LaZr4N4 [I4/m, no. 87] was studied in r²SCAN, where its volumetric mass density equals 7.03 g cm⁻³, its energy above the convex hull of competing phases equals 123 meV/atom, its E_coh equals 6.71 eV atom⁻¹ and its Fermi-level density of states equals 0.41 per eV per atom.

Sc2Tc [I4/mmm, no. 139] was studied in r²SCAN, where its B0 equals 81 GPa.

Within r²SCAN, AuBe5-type ZrNi5 is found to have a magnetization M of 0.3 μB/atom.

Within r²SCAN, LiV2N3 [Cmcm, no. 63] is found to have a B0 of 118 GPa.

Sr3TiO5 [I4/mcm, no. 140] was studied in r2SCAN+rVV10, where its volumetric mass density equals 4.84 g cm⁻³, its energy above the convex hull of competing phases equals 72 meV/atom and its E_coh equals 6.04 eV atom⁻¹.

A neutral manganese monovacancy (VMn) in Mn6AlSi [P4/mmm, no. 123] was studied in r2SCAN with the RPA's correction, where its Mn vacancy formation energy with RPA correction equals 1.84 eV.

Sc3SiC [Pm-3m, no. 221] was studied in r²SCAN, where its volume per atom equals 17 Å³ per atom.

Within r²SCAN, CrAu7 [Fm-3m, no. 225] is found to have a volume per atom of 17 Å³ per atom.